r2SCAN run on amorphous In-Ga-Zn oxide (In:Ga:Zn = 1:3:6), 42 Zn atoms, defect-free, quenched sample 7 (remark: not checked against measurements; a learned potential made the glass) finished: site-averaged Zn 1s binding energy shift ΔEB neglecting final-state effects for the 38 atoms with a first coordination shell of 4 O, relative to the overall Zn average = 0.00 eV, site-averaged Zn 1s binding energy shift ΔEB neglecting final-state effects for the 3 atoms with a first coordination shell of 5 O, relative to the overall Zn average = -0.16 eV
ωB97M-V/SMD//B3LYP-D4 run on attack of HF(aq) that breaks the Si–N bond of Si(OH)3-NH2 (a cluster representing silicon nitride), 1 further explicit water, etchant at 1 mol/L, associative path (remark: this method missed its lab check; the change with temperature is unreliable; another of the molecules may react from a side branch more easily; ωB97M-V's Si-N barriers are far below those from measured etch rates) finished: Gibbs free energy barrier at 80 °C (largest rise from the reactants or any preceding minimum) = 40.2 kJ/mol, log10 of the pseudo-first-order Eyring rate constant per bond in s⁻¹ at 80 °C and 1 mol/L etchant = 6.9
r2SCAN on r2SCAN+rVV10 geometries run on β-Si3N4(0001) with 6.0 OH and 6.0 NH per nm², intact adsorbed AlCl3, coverage 0.67 per nm² (remark: the surface is metastable, as it has a lower form; a bond of the surface opens) finished: vacuum level with the adsorbate relative to that of the adsorbate-free surface = 0.44 eV
HSE06 run on germanium vacancy (V_Ge) near the interface of SiO2 with (110)-oriented Si0.75Ge0.25 biaxially strained to match silicon, 6.5 Å into the Si0.75Ge0.25 from interface 2, at a site bonded to 1 Ge + 3 Si, Fermi level at the VBM of Si0.75Ge0.25, against Ge (remark: one site in one model; includes a wider rearrangement of the stack; not checked against measurements) finished: ΔHf (q = 0) = 3.29 eV, ΔHf (q = -1) = 3.80 eV, ΔHf (q = -2) = 4.58 eV
rev-vdW-DF2 on r2SCAN+rVV10 geometries run on BSG (Si30B8O72, B:Si = 4:15), one H2O molecule (remark: not checked against measurements; the glass is a bond-switching model) finished: E_sol (most stable site, vs. free gas, < 0 if bound, median of 5 cells) = -0.51 eV
HISS run on near-interface O vacancy with both H and F added, for a-Al2O3 on a-InGaZnO4, 5.1 Å into the amorphous Al2O3 from interface 1 (remark: one site in one model; a metastable level in HSE06; the same calculation in HSE06 missed its lab check) finished: (+1/0) charge transition level above the VBM of amorphous InGaZnO4 = 1.93 eV
ωB97M-V/C-PCM//B3LYP-D4 run on aqueous oxidation of the Ge-Si bond of Ge(OH)-Si at a corner of a ten-atom cage cut from silicon and capped with H, as on a (111) face, with Si elsewhere (a cluster model of SiGe) by peracetic acid, 3 further explicit waters, etchant at 1 mol/L, an alternative to the lowest path found, multistep oxidation (remark: this method missed its lab check; ωB97M-V's barriers for Ge and SiGe are far above those from measured etch rates) finished: Gibbs free energy barrier at 25 °C (largest rise from the reactants or any preceding minimum) = 83.6 kJ/mol
PBEsol on r2SCAN+rVV10 geometries run on a shorted capacitor of wurtzite Al0.67Sc0.33N (0001) between Mo(110) electrodes, 8 cation planes thick, ordered alloy with zigzag chains of the rarer cation, bcc Mo strained to fit the film, single domain, with Mg in place of all the outermost cations at its top interface, at the top electrode (remark: the same calculation in r2SCAN+rVV10 missed its lab check; an interface reacted; includes any change in the interface's bonding) finished: change in electron barrier height on polarisation reversal (pointing away from the electrode minus towards it) = 0.55 eV
ωB97M-V/SMD//B3LYP-D4 run on aqueous cleavage of the Si-Si bond of Si(OH)-Si at a corner of a ten-atom cage cut from silicon and capped with H, as on a (111) face (a cluster model of silicon) by water (helped by H3PO4), 3 further explicit waters, etchant at 1 mol/L, associative path (remark: this method missed its lab check) finished: Gibbs free energy barrier at 25 °C (largest rise from the reactants or any preceding minimum) = 102.6 kJ/mol, log10 of the pseudo-first-order Eyring rate constant per bond in s⁻¹ at 25 °C and 1 mol/L etchant = -5.2, log_10 of the second-order transition-state theory rate constant per bond in M⁻¹ s⁻¹ (25 °C, dilute limit) = -5.2
r2SCAN+rVV10 run on hydroxylated β-Ga2O3(010), with 5.8 terminal OH and 5.8 bridging OH per nm², reaction O-InCl2* + H2O → O-InCl(OH)* + HCl (co-reactant's ligand exchange; following O-H* + InCl3 → O-InCl2* + HCl; the grafted In is bonded to one O and two OH of the surface), 1.37 nm² cell (remark: this method missed its lab check on barriers; the barrier may be largely the molecule's release from another site) finished: energy barrier measured from the adsorbed state = 1.09 eV, transition-state energy relative to the separated reactants = 0.18 eV, reverse barrier from the adsorbed products = 0.17 eV, Ea,overall incl. desorption (largest energy increase from any state to a later one) = 1.29 eV
r2SCAN+rVV10 in VASP run on Na/graphene (single adatom) (remark: this method missed its lab check on barriers) finished: Ed (hopping, easiest direction) = 0.171 eV
r2SCAN run on TaAl3 (space group I4/mmm), D022 structure, under a constant hydrostatic pressure of 4 GPa, in tension along [100], other stresses relaxed, stress and strain counted from the hydrostatic state finished: bond distance r_Ta–Al (bond with the largest elongation, ε_tensile = 0%) = 2.835 Å, bond distance r_Ta–Al (bond with the largest elongation, ε_tensile = 1%) = 2.847 Å, bond distance r_Ta–Al (bond with the largest elongation, ε_tensile = 2.5%) = 2.865 Å, bond distance r_Ta–Al (bond with the largest elongation, ε_tensile = 5%) = 2.895 Å, bond distance r_Ta–Al (bond with the largest elongation, ε_tensile = 7.5%) = 2.930 Å, bond distance r_Ta–Al (bond with the largest elongation, ε_tensile = 10%) = 2.965 Å
binary-encounter-Bethe (BEB) theory on G0W0 levels//ωB97X-D3(BJ) run on gaseous SrBr, name: strontium monobromide (remark: not checked against measurements) finished: electron-impact ionization rate constant (Maxwellian EEDF, Te = 2 eV) = 3.2e-15 m³/s, electron-impact ionization rate constant (Maxwellian EEDF, Te = 3 eV) = 1.3e-14 m³/s, electron-impact ionization rate constant (Maxwellian EEDF, Te = 5 eV) = 4.3e-14 m³/s, electron-impact ionization rate constant (Maxwellian EEDF, Te = 10 eV) = 1.3e-13 m³/s
r2SCAN+rVV10 run on parallel bilayer GaS sliding from the AbbA BccB to the AbbA CaaC configuration, under a vertical pressure of 2 GPa, sites lettered from the bottom, anions in capitals (remark: this method missed its lab check) finished: domain wall width w_shear (FK model) = 3.14 nm
rev-vdW-DF2 run on P adatom on the Si-terminated PtSi(011) surface, axes b < a < c, 1.3 P atoms/nm², most stable site finished: largest host-lattice atomic displacement u_max = 0.24 Å, energy penalty for host lattice deformation = 0.35 eV
RPBE run on C diffusion along the coincidence interface of Cu(111) with N-terminated WC-type TaN(0001), matched at 4:3 surface cells, rotated by 30°, TaN strained by -0.6% and -0.6% (remark: the same calculation in r2SCAN missed its lab check; an idealized interface) finished: C_i migration barrier, [-101] direction = 0.93 eV, C_i migration barrier, [1-21] direction = 0.93 eV
HSE06-D3//r2SCAN+rVV10 run on GeH4 on clean GaN(10-10), coverage 1.01 per nm², intact (remark: not checked against measurements; at best metastable, as a reacted form is lower in r2SCAN+rVV10) finished: E_ads (negative for stable adsorption) = -0.58 eV
PBEsol on HSE06 geometries run on o-HfO2 (space group Pca21), Y-Zr pair (Y(Hf)–Zr(Hf)), charge +1, spin 1, about C1 symmetry, nucleus: Zr with 7 O at 2.03 to 2.26 Å, part of the defect, 4.37 Å from the atom with the most spin (remark: the electron may be partly the host's own) finished: ⁹¹Zr nuclear quadrupole coupling constant (NQCC) = -16.9 MHz, Voronoi spin population of the atom = 0.000 electrons
HSE06-D3(BJ)//r2SCAN+rVV10 with a ωB97M-V cluster correction run on (2×1)-reconstructed Si(001) slab with the remaining surface sites capped by H atoms, reaction Sb(CH3)3(g) → Sb(CH3)2* + CH3* (dissociative adsorption) at the two atoms of one dimer (bare Si and bare Si), 2.36 nm² cell (remark: not checked against measurements) finished: pre-reaction adsorption energy (negative = energetically favorable) = -1.59 eV, reaction energy relative to the separated reactants = -3.16 eV
TASK run on O-deficient site (V_O) with 2 H added, close to the a-La2O3/a-SiO2 interface, 1.6 Å into the amorphous SiO2 from interface 1 (remark: one site in one model; the passivant doesn't stay bonded at the defect; the defect moves or rebonds away from this site; an unsure charge correction; its depth differs with its charge; the same calculation in HSE06 missed its lab check) finished: (+4/0) charge transition level above the VBM of amorphous La2O3 = 2.44 eV
HSE06 on r2SCAN+rVV10 geometries run on a bilayer of GaSe-type GaInSe2 (Se-Ga-In-Se from the bottom) on ZrSe2 in AbC AbbA stacking, sites lettered from the bottom, anions in capitals, strained to a common lattice (remark: not checked against measurements) finished: energy of the top of the valence band measured from the vacuum level on the upper side, at 0.14 of the distance from Γ to K = -6.455 eV, layer 1 contribution to the VBM (layers counted from the bottom) = 21 %, layer 2 contribution to the VBM (layers counted from the bottom) = 79 %, energy of the conduction band bottom at M with the top-side vacuum level set to zero = -5.256 eV, fraction of the CBM state localized on layer 1 from the bottom = 99 %, fraction of the CBM state localized on layer 2 from the bottom = 1 %
PBEsol run on Ge solute atom at the Σ3 (111) symmetric tilt grain boundary about [1-10] in fcc Rh, one solute atom per 0.75 nm² (remark: the same calculation in r2SCAN missed its lab check) finished: ΔE_seg for the most stable segregation site, bulk Rh substitutional reference (negative = attractive) = -0.05 eV
harmonic transition-state theory on RPBE//rev-vdW-DF2 run on dissociation of adsorbed SiH2I2 into adsorbed SiHI2 and H on Ni/Si-terminated NiSi(111) with 5.2 preadsorbed I atoms per nm², 1.16 nm² cell (remark: the layer rearranges into a higher form than its reference, and a lower one may exist; an adsorbed state may be short-lived) finished: log10 of the backward rate constant in site⁻¹ s⁻¹ at 300 °C and unit coverages = 8.3
RPBE//r2SCAN+rVV10 run on OH-terminated α-Al2O3(0001) with a bridging-OH coverage of 15.3 per nm², reaction O-H* + Mn(iPr-amd)2 → O-Mn(iPr-amd)* + HiPr-amd (first ligand exchange; iPr-amd = N,N'-diisopropylacetamidinato), 1.37 nm² cell (remark: not checked against measurements) finished: reaction energy ΔE, separated reactants → separated products = 0.67 eV, best-site reaction energy including product desorption, from separated reactants to separated products (best of the sites found) = 0.49 eV, E(adsorbed products) − E(separated reactants), before desorption = 2.38 eV, energy needed to release the adsorbed product into the gas phase = -1.70 eV
optB88-vdW//rev-vdW-DF2 run on Mo(CH3C(CH2)(CH3)N)((CH3)3CN) adsorbed on Mo/Si-terminated tetragonal MoSi2(110) (remark: the same calculation in rev-vdW-DF2 missed its lab check) finished: formation energy ΔEf with respect to solid molybdenum and gaseous CH4, NH3 and H2 = 4.26 eV
transition-state theory with Eckart tunneling on PW6B95-D3(BJ)//ωB97X-D3(BJ) run on the gas-phase protolysis BI2CH3 + HI → BI3 + CH4 (remark: the same calculation in ωB97M-V missed its lab check on rates) finished: decadic logarithm of the reaction rate constant in cm³ per molecule per second at 100 °C in the high-pressure limit = -29.8, decadic logarithm of the reaction rate constant in cm³ per molecule per second at 200 °C in the high-pressure limit = -26.5, decadic logarithm of the reaction rate constant in cm³ per molecule per second at 300 °C in the high-pressure limit = -24.3, decadic logarithm of the reaction rate constant in cm³ per molecule per second at 400 °C in the high-pressure limit = -22.7
dielectric-dependent r2SCAN hybrid on r2SCAN geometries run on GaP (space group F-43m), In on Ga's site at the Ga core of the perfect 60° dislocation, Burgers vector 1/2⟨110⟩, line along ⟨110⟩, glide plane (111), core structure: glide set, with a 5/7 ring and a single period, one defect per 15.4 Å of line (remark: the same calculation in r2SCAN missed its lab check in Si) finished: Eb to the dislocation (q = 0, Eb > 0 attractive) = 0.42 eV
rev-vdW-DF2 run on IrO3 adsorbed on Ir(100) (remark: this method missed its lab check; some starts fell apart, so it may be short-lived) finished: adsorption energy (negative values indicate binding) = -3.94 eV, E_form (ref. Ir(s), H2O(g), H2(g)) = 2.67 eV
RPBE run on a single Hf adatom at a close-packed step of Cu(100) (remark: the same calculation in r2SCAN+rVV10 missed its lab check on metal adatoms; the adatom is metastable, as it's lower once it enters or rearranges the surface) finished: Ead at the lower side of the step edge (isolated-atom reference, negative = stable) = -4.677 eV
LDA run on Hf0.5Zr0.5O2 in the orthorhombic Pbcn structure with 6.25% Sn substitution on the cation sublattice, clamped to the polar phase's (001) plane at -2% biaxial strain, in its own lowest orientation, one quasi-random Hf15Zr15Sn2O64 cell (remark: not checked against measurements) finished: total energy relative to the ferroelectric orthorhombic (Pca2_1) film = 81.3 meV per formula unit
PBEsol on HSE06 geometries run on ordered Hf0.5Zr0.5O2 (space group Pc), Ta-O pair (Ta(Hf)–O(i)), polar orthorhombic phase, Hf and Zr in alternate (001) planes, charge -2, spin 1/2, about C1 symmetry, nucleus: Ta with 8 O at 2.00 to 2.65 Å, part of the defect and with the most spin finished: Voronoi spin population of the atom = 0.556 electrons
LC-ωPBE-D3(BJ)/SMD//B3LYP-D4 run on the aqueous cleavage of the B-O bond of B(OH)2-OSi(OH)3 (a cluster model of borosilicate glass) by HF2⁻, no further explicit waters, etchant at 1 mol/L, associative path (remark: this method missed its lab check; with so few waters the barrier may be far off) finished: Gibbs free energy barrier at 25 °C (largest rise from the reactants or any preceding minimum) = 59.5 kJ/mol, log10 of the pseudo-first-order Eyring rate constant per bond in s⁻¹ at 25 °C and 1 mol/L etchant = 2.4